First-principles data

compound; symmetry; method; remark; result
Co(OH)₃; P2₁2₁2₁; r2SCAN+U+rVV10; -; magnetic moment 0.00 μB per atom
perovskite-type EuRh₃B; -; PBE; -; formation energy -0.51 eV per atom
BaCdAl; Pnma; r2SCAN+rVV10; -; formation energy -0.29 eV per atom
MgMnFeF₆; P4₂nm; r2SCAN+U; -; formation energy -3.11 eV per atom
Fe₂SiSe₄; I4̄2m; r²SCAN; -; volume 26.1 Å³ per atom
K₂NiF₅; P4/mmm; r2SCAN+U; -; "largest atomic moment 0.91 μB; magnetisation 0.00 T; lead of parallel spins over the best other order -81 meV per magnetic atom"
Fe₂UO₆; P3̄1m; r2SCAN+U; -; "density 7.12 g/cm³; energy above competing phases 31 meV/atom"
Cs₂AuSb; Cmcm; HSE06; -; formation energy -0.56 eV per atom
GdMnAu₂; Fm3̄m; r²SCAN; -; volume 20.5 Å³ per atom
Li₂CuTaSe₄; Pma2; r2SCAN+rVV10; -; theoretical band gap 2.04 eV
manganese(II) nitride (Mn₃N₂); I4/mmm; PBE; -; volume 9.8 Å³ per atom
Ba2CoO3I; Cmcm; r2SCAN+U+rVV10; -; volume 20.7 Å³ per atom
Cs₂HfHgPo₄; I4̄2m; r2SCAN+rVV10; -; formation energy -0.71 eV per atom
ZnMn₄O₅; I4̄; a study of an altermagnet's splitting in HSE06 (with r2SCAN+U's k-mesh correction); from a coarse k-mesh; mean altermagnetic splitting in HSE06 0.019 eV
Mn3Ni; Fm-3m; r²SCAN; -; magnetic moment 1.17 μB per atom
PbThF₆; P6̄m2; HSE06; -; theoretical band gap 5.81 eV